AgCuZn4 [C2/m] (biaxially strained by -3% in the (100) plane) was studied in r2SCAN, where its density of states within about 0.2 eV of the Fermi energy equals 0.196 states/eV per atom and its mean in-plane stress σ∥ (positive = tensile) equals -3.269 GPa.

Within r2SCAN, FeCo6Pd [Pmm2] is found to have a density of states within about 0.2 eV of the Fermi energy of 0.822 states/eV per atom, a near-EF spin polarization of -68.37 % and a maximum local spin moment of 2.931 Bohr magnetons.

LaFeCuAl5 [Imm2] was studied in HSE06, where its density of states within about 0.2 eV of the Fermi energy equals 0.332 states/eV per atom, its modulus of rigidity (Hill average) equals 61.41 GPa, its VRH Young's modulus equals 150.9 GPa, its ν (Hill average) equals 0.228, its aggregate compressional wave velocity VP equals 6.095 km/s and its polycrystalline transverse sound velocity equals 3.616 km/s.

Within r2SCAN, MnFe3Co2Pt4 [Pmm2] (fixed MnFe3Co2Ni4 cell) is found to have a density of states within about 0.2 eV of the Fermi energy of 0.659 states/eV per atom, a near-EF spin polarization of -43.23 % and a maximum local spin moment of 3.128 Bohr magnetons.

Within SCAN, In2Si [Fm-3m] (remark: doubtful) is found to have a density of states within about 0.2 eV of the Fermi energy of 0.201 states/eV per atom.

Mg3Ag2P2S [P4/mmm] was studied in SCAN, where its density of states within about 0.2 eV of the Fermi energy equals 0.345 states/eV per atom.

Within PBEsol, AlWTiHf2N5 [Imm2] is found to have a density of states within about 0.2 eV of the Fermi energy of 0.387 states/eV per atom.

Pd3Ga [P6_3/mmc] (fixed Pd3Al cell) was studied in LDA, where its density of states within about 0.2 eV of the Fermi energy equals 0.891 states/eV per atom.